First-principles data

| Formula | Space group | System | Method | Remark | Result |
|---|---|---|---|---|---|
| BaSr2S3 | P-3m1 | neutral Ba vacancy defect, 24-atom simulation cell | r2SCAN | doubtful: the moment doesn't fit the electron count, so bands are partly filled on this k-mesh | net spin moment of the cell 1.672 μB; largest spin moment on one atom 0.199 μB |
| andalusite (Al2SiO5) | - | In atom occupying a Si lattice site, substituted fraction x = 1/4 | PBEsol+SOC | - | net spin moment of the cell 1 μB; largest spin moment on one atom 0.422 μB; largest orbital moment on one atom, in size 0.001 μB |
| ordered In0.4Al0.6P0.6As0.4 | Cm | Sn atom occupying a P lattice site (next to 4 Al), 11.1% Sn substitution | LDA | doubtful | net spin moment of the cell 0.378 μB; largest spin moment on one atom 0.112 μB |
| betaII-lithium manganese silicate | - | Bi atom occupying a Mn lattice site, substituted fraction x = 1/4 | mTASK | - | net spin moment of the cell 16.01 μB; largest spin moment on one atom 4.633 μB |